Q: What does r2SCAN give for tetragonal Sc₂IrGa [P4/mmm]?
A: The interband ε2 (0.5 eV) is 13, the interband ε2 (0.75 eV) is 20, the interband ε2 (1 eV) is 27, the interband ε2 (1.25 eV) is 32, the interband ε2 (1.5 eV) is 36 and the interband ε2 (2 eV) is 20.

Q: What does r2SCAN give for rhombohedral YTa₂Co₉ [R3̄m]?
A: The field gradient Vzz (Y) is 4.61 ×10²¹ V/m², the field gradient's asymmetry (Y) is 0.00, the field gradient Vzz (Ta) is 16.5 ×10²¹ V/m², the field gradient's asymmetry (Ta) is 0.00, the quadrupole coupling size (Ta) is 1263 MHz and the highest NQR line (Ta) is 271 MHz.